{"compound": "clean Ru(0001)", "system": "reaction [C4H9S]* + AlMe2(OiPr) → Me* + [C4H9S]AlMe(OiPr)* (AlMe2(OiPr) = isopropoxodimethylaluminium) at a full inhibitor layer of butanethiol (bound by BuSH → C4H9S* + ½ H2; 5.7 per nm²), less one molecule per cell,, 1.57 nm² of surface per supercell", "method": "r2SCAN+rVV10", "TS bond length of the reacting Al–S pair [Å]": 2.96, "TS bond length of the reacting Al–C pair [Å]": 2.58, "TS bond length of the reacting C–Ru pair [Å]": 3.56, "TS bond length of the reacting S–Ru pair [Å]": 2.34}